rev-vdW-DF2 run on Si(111), with one OH on each top Si atom, ordered monolayer of the silanetriol C18H40O3Si (O-H* + R-Si(OH)3 → O-Si(OH)2R* + H2O, R = octadecyl), 3.13 molecules per nm², 2 per cell (remark: the silanes aren't cross-linked) finished: number of gauche defects in the chains = 0 per cell, average number of bonds to the surface = 1 per molecule, average Si(molecule)–O(surface) bond distance = 1.64 Å
rev-vdW-DF2 run on bare tetragonal SrTiO3(001), SrO-ended, ordered monolayer of the thiol C12H26S (R-SH → RS* + H*, R = dodecyl, H* on a surface anion), areal density 4.95 nm⁻², 3-molecule supercell (remark: protons moved, so the layer isn't quite the equation's product) finished: number of gauche defects in the chains = 0 per cell, average number of bonds to the surface = 2 per molecule, average S(molecule)–Sr(surface) bond distance = 3.10 Å
rev-vdW-DF2 run on clean palladium (111) surface, ordered monolayer of the amine C8H19N (R-NH2 → RNH2*, R = octyl), areal density 3.81 nm⁻², 1-molecule supercell (remark: r2SCAN+rVV10's magnetism here may be an artefact) finished: number of gauche defects in the chains = 0 per cell, average number of bonds to the surface = 1 per molecule, length of the bond between the molecule's nitrogen atom and the surface palladium atom = 2.16 Å
rev-vdW-DF2 run on bare Ta(110), ordered monolayer of the carboxylic acid C7H5F9O2 (R-COOH → RCOO* + ½ H2, R = 1H,1H,2H,2H-perfluorohexyl), 2.61 molecules per nm², 1 per cell (remark: a carboxylate has bent over, and binds through its carbon too) finished: number of gauche defects in the chains = 0 per cell, average number of bonds to the surface = 8 per molecule, average O(molecule)–Ta(surface) bond distance = 2.21 Å, average C(molecule)–Ta(surface) bond distance = 2.49 Å
rev-vdW-DF2 run on bare Al(111), ordered monolayer of the phosphonic acid C12H24F3O3P (R-PO(OH)2 → RPO3H* + ½ H2, R = 12,12,12-trifluorododecyl), 3.63 molecules per nm², 1 per cell finished: number of gauche defects in the chains = 0 per cell, average number of bonds to the surface = 2 per molecule, average O(molecule)–Al(surface) bond distance = 1.95 Å
rev-vdW-DF2 run on adsorbate-free rutile-type SnO₂(110), ordered monolayer of the amine C10H6F17N (R-NH2 → RNH2*, R = 1H,1H,2H,2H-perfluorodecyl), areal density 1.86 nm⁻², 2-molecule supercell (remark: sensitive to the slab's thickness) finished: number of gauche defects in the chains = 0 per cell, average number of bonds to the surface = 1 per molecule, average N(molecule)–Sn(surface) bond distance = 2.28 Å
rev-vdW-DF2 run on clean nickel (111) surface, ordered monolayer of the alkyne C20H38 (R-C≡CH → RCC* + ½ H2, R = octadecyl), areal density 3.85 nm⁻², 1-molecule supercell finished: number of gauche defects in the chains = 0 per cell, average number of bonds to the surface = 5 per molecule, average C(molecule)–Ni(surface) bond distance = 1.93 Å
rev-vdW-DF2 run on bare NiAl(110), ordered monolayer of the thiol C11H22S (R-SH → RS* + ½ H2, R = undec-10-enyl), 3.46 molecules per nm², 2 per cell finished: number of gauche defects in the chains = 0 per cell, average number of bonds to the surface = 2 per molecule, average S(molecule)–Ni(surface) bond distance = 2.29 Å, average S(molecule)–Al(surface) bond distance = 2.37 Å